Computed values

Within PET-MAD-S 1.6 (machine-learned potential), V$_{3}$InC$_{2}$ in P6$_{3}$/mmc (remark: without LO-TO splitting) is found to have a highest Γ-point phonon frequency of 666 cm-1.
La$_{2}$GeTiO$_{6}$ in R$\bar{3}$ was studied in HSE12s, where its calculated bandgap energy equals 2.43 eV.
Ca$_{4}$PAsI$_{2}$ in P2/m was studied in PBEsol, where its average electronic part of the relative permittivity equals 6.412 and its direction-averaged n(0) equals 2.532.
In$_{6}$WO$_{12}$ in R$\bar{3}$ (-2.4% uniaxial strain along [0001]) was studied in PBEsol, where its E(ε) − E(0) equals 4.546 meV/atom and its σ$_{uniaxial}$ (tensile > 0) equals -4.968 GPa.
CdZnGeO$_{4}$ in Imma was studied in PET-OMat-S (machine-learned potential), where its compression modulus equals 126 GPa.
Within PET-MAD-S 1.6 (machine-learned potential), Y$_{2}$AsBi in P4/nmm is found to have a cell volume per atom of 32.2 Å^3/atom.
Within BLYP, La$_{2}$Ag$_{3}$In in Cm (remark: doubtful: it includes the strain energy of another functional's geometry) is found to have an enthalpy of formation of -0.39 eV/atom.
Within PBEsol, Th$_{2}$NSbO in P3m1 (on the lattice of Th2NAsO) (remark: doubtful: the gap is so narrow that the bands may be crossed or inverted) is found to have a calculated E$_{g}$^dir of 0.298 eV.
Yb$_{4}$Ag$_{3}$PtSb$_{4}$ in P$\bar{4}$3m was studied in r2SCAN, where its density equals 9.353 g/cm³, its average nearest-neighbour interatomic distance equals 2.870 Å, its lattice constant a equals 6.705 Å, its average distance between Pt and its 8 nearest neighbours equals 2.855 Å and its average distance between Ag and its 8 nearest neighbours equals 2.920 Å.
Within HSE06, Ta$_{3}$W$_{5}$ in Im$\bar{3}$m is found to have a N(E) within ~0.2 eV of E$_{F}$ of 0.500 states/eV per atom.
Within M06-HF, GaSbO3 in R3m is found to have a calculated E$_{g}$^dir of 11.02 eV.
BaMgAsBr in P4/nmm (+2% biaxial strain in the (110) plane) was studied in r2SCAN, where its lattice constant a equals 4.794 Å, its lattice parameter c equals 10.59 Å, its density equals 4.321 g/cm³, its average nearest-neighbour interatomic distance equals 2.985 Å, its shortest Br–X distance (X in the first shell) equals 3.213 Å and its d$_{max}$ from Br to its first coordination shell equals 3.440 Å.
Nb$_{2}$MoCo in P4/mmm (+3.6% uniaxial strain along [001]) was studied in r2SCAN, where its minimum optical phonon frequency ω$_{min}$ at the Γ point (imaginary modes negative) equals 103.9 cm-1.
Within PBEsol, Al$_{6}$MoWCo$_{4}$ in I4/mmm is found to have a minimum optical phonon frequency ω$_{min}$ at the Γ point (imaginary modes negative) of 104.8 cm-1.
Ag5Cu3 in P4/mmm (+1.5% uniaxial strain along [110]) was studied in PBEsol, where its minimum optical phonon frequency ω$_{min}$ at the Γ point (imaginary modes negative) equals 53.08 cm-1.
Within r2SCAN-L, Ta3MoSiP3 in Amm2 (remark: doubtful: it includes the strain energy of another functional's geometry) is found to have an enthalpy of formation of -0.68 eV/atom.
Y$_{2}$CrN in C2/m was studied in PBEsol+DMFT, where its largest screened d-shell local moment in the paramagnetic phase equals 4.501 Bohr magnetons and its largest instantaneous d-shell magnetic moment equals 4.568 Bohr magnetons.
Within vdW-DF2, InGa$_{2}$BAsP$_{3}$ in Cm (remark: doubtful: it includes the strain energy of another functional's geometry) is found to have an alloy formation enthalpy from the Cm parent compounds InGa$_{2}$BAs$_{4}$ and InGa$_{2}$BP$_{4}$ of 36.25 meV/atom.
Within PET-OMAD-S (machine-learned potential), Ta$_{2}$NbSi$_{2}$ in P4/mbm is found to have a minimum optical phonon frequency ω$_{min}$ at the Γ point (imaginary modes negative) of 82.87 cm-1.
ZrTiSe6 in Pm was studied in r2SCAN+rVV10 (remark: doubtful: it includes the strain energy of another functional's geometry), where its enthalpy of formation equals -1.09 eV/atom.
Rb$_{2}$PdF$_{3}$Cl in Amm2 was studied in r2SCAN, where its cell volume per atom equals 22.4 Å^3/atom.
Within r2SCAN, Ga4NP2As in R3m is found to have an enthalpy of formation of -0.31 eV/atom.
Within LDA, TeSe$_{2}$ in R$\bar{3}$m (+1.5% uniaxial strain along [1-100]) is found to have a cell volume per atom of 26.1 Å^3/atom.
Within r2SCAN, BeHg$_{4}$STe$_{4}$ in Imm2 is found to have a minimum optical phonon frequency ω$_{min}$ at the Γ point (imaginary modes negative) of -221.9 cm-1.
Within BEEF-vdW, Sc$_{2}$CAs in P6$_{3}$/mmc is found to have a N(E) within ~0.2 eV of E$_{F}$ of 0.257 states/eV per atom.
CuAu-ordered GaAlN$_{2}$ (at 8 GPa) was studied in PBEsol, where its average electron effective mass equals 0.29 m_0.
Within r2SCAN, ScSeF in P6$_{3}$/mmc is found to have an enthalpy of formation of -2.77 eV/atom.
MgNbRuIr in F$\bar{4}$3m was studied in LDA, where its minimum optical phonon frequency ω$_{min}$ at the Γ point (imaginary modes negative) equals 187.7 cm-1.
Within PBEsol, CaSnAs$_{2}$ in I$\bar{4}$2d is found to have an average electron effective mass of 0.12 m_0.
Within PBEsol, KAgO$_{2}$ in C2/c (+0.5% biaxial strain in the (001) plane) is found to have an E(ε) − E(0) of 0.142 meV/atom and an average in-plane normal stress (+ tensile, − compressive) of 0.233 GPa.
Pb$_{2}$Si in Imma was studied in LAK (remark: doubtful: it includes the strain energy of another functional's geometry), where its enthalpy of formation equals 0.30 eV/atom.
Within PBEsol, Mg$_{2}$Zn$_{3}$Se$_{5}$ in R3m (on the lattice of Mg2Zn3S5) is found to have a minimum optical phonon frequency ω$_{min}$ at the Γ point (imaginary modes negative) of -26.35 cm-1, an average electronic part of the relative permittivity of 6.161, a direction-averaged n(0) of 2.482 and an optical birefringence (extraordinary minus ordinary) of -0.037.